Computed values

With HSE06 on r2SCAN geometries, we obtain for the monoclinic β polymorph of Ga2O3 (C2/m) with Ga-site Pb doping (site fraction 8.33%, dopant density 3.2×10²¹/cm³) (dopants: neutral and periodic, site neighbors: 6 O, lattice: undoped r2SCAN, site symmetry: m, SOC: off) (remark: not checked against measurements; one dopant per cell can't show mixed charge states) a host-band free-carrier count per dopant of 0.00.